DFT results

| formula | symmetry | system | theory | Mg vacancy migration barrier along the lowest-energy path (machine-learning potential) [eV] |
|---|---|---|---|---|
| Mg4TeSe3 | I-42m | ion: Mg, by: vacancy, directions: 1 | a learned potential (on structures that it relaxed and DFT didn't) | 0.61 |